Calculations on C11H18O3 [No. 4] with r²SCAN+rVV10 yield a minimum H–O interatomic distance of 0.98 angstrom, a minimum C–H interatomic distance of 1.08 angstrom and a minimum C–O interatomic distance of 1.22 angstrom.

Calculations on KLiWBr6 [P-31c] with r²SCAN+U+rVV10 yield a depth of the other spin channel's band edge below the valence band maximum of 0.70 eV and an energy separation between the spin-up and spin-down conduction band minima of 1.12 eV.

Calculations on AgAuAl2Te4 [No. 82] with r²SCAN+rVV10 yield an effective mass of holes in the a–b plane of 0.63 m_e and a hole eff. mass (c direction) of 0.35 m_e.

With r²SCAN, we obtain for RbAu3Ga2 [Pnma] a ρλ figure of merit along the worst transport axis of 58.2 ×10⁻¹⁶ Ω m².

Calculations on TiNb2Mn [I4/mmm] with r²SCAN yield an electric field gradient (EFG) V_zz at titanium nuclei of 0.60 ×10²¹ V/m², a titanium electric field gradient (EFG) asymmetry parameter of 0.00, a magnitude of the Ti quadrupole coupling constant of 3.60 MHz, a highest Ti NQR frequency of 0.771 MHz, an electric field gradient (EFG) V_zz at manganese nuclei of -0.78 ×10²¹ V/m² and a manganese electric field gradient (EFG) asymmetry parameter of 0.00.

Calculations on TiPdCuSn [No. 216] with r²SCAN yield a reflectivity at 450 nm of 50 %, a reflectivity at 550 nm of 37 %, a reflectivity at 633 nm of 44 % and a reflectivity at 650 nm of 45 %.

Calculations on Tl4InI5 [No. 87] with r²SCAN+rVV10 yield an E_f of -0.66 eV atom⁻¹.

With r²SCAN+U, we obtain for CrWO4 [Cmmm] an incompressibility of 245 GPa.

Calculations on GaPaMoO6 [No. 102] with r²SCAN yield a theoretical minimum direct band gap of 0.48 eV and a theoretical electronic band gap E_g with SOC included of 0.45 eV.

With r²SCAN+U, we obtain for FeInNpO6 [No. 102] an energy above hull (E_hull) of 15 meV/atom, a D_calc of 7.43 g/cm3 and a formation energy E_f calculated with spin–orbit coupling (SOC) of -2.399 eV atom⁻¹.

Calculations on C10H9N3 [No. 2] with r²SCAN+rVV10 yield an energy separation between the two highest valence bands of 0.25 eV.

With r²SCAN, we obtain for Y4ScIn5 [P4/mmm] an Y 4d projected DOS at the Fermi level (states/eV per Y atom) of 0.64, a Sc 3d projected DOS at the Fermi level (states/eV per Sc atom) of 0.77, an In 5s projected DOS at the Fermi level (states/eV per In atom) of 0.052 and an In 5p projected DOS at the Fermi level (states/eV per In atom) of 0.16.